Task: estimate the r²SCAN+U result for O13Ti8 in R-3, rhombohedral.
Answer: rigidity modulus 67 GPa and Young's modulus of elasticity 176 GPa

Task: estimate the DFT-r2SCAN result for Ba2Ru3O10 in C2/m.
Answer: largest local moment 1.12 μ_B, μ0M 0.01 T and magnitude of the spin polarization at the Fermi level 4 %